r²SCAN run on diffusion of the pair of substitutional Cu and a vacancy on Al sites along the coincidence interface of Al3Sc(111) with O-terminated α-quartz SiO2(0001), 3:4 heterointerface supercell, azimuthal angle 30°, misfit strain of 1.7% and 1.7% accommodated in SiO2 (remark: this method missed its lab check; an idealized interface; a lower structure may exist) finished: segregation energy relative to the same defect in bulk Al3Sc (negative = favourable) = -2.18 eV